Simulation summary

* CdZnSSe (P3m1), Sb substituting for Cd, 11.1% Sb: GGA-PBE cell length a 4.066 angstrom, lattice parameter c 6.987 angstrom, average bond length at the dopant site (4 nearest neighbors) 2.757 angstrom, relative change in volume per atom 1.174 %